formula  symmetry  functional  formation energy per atom [eV/atom]
Cs16Ag7BiIn8Cl48  Fm-3m  r2SCAN  -1.67
AlB5Cr4  Amm2  r2SCAN  -0.39
CaFe4O12Sr5  Amm2  r2SCAN+U  -2.54
FeN4V3  P63/mmc  r2SCAN  -1.01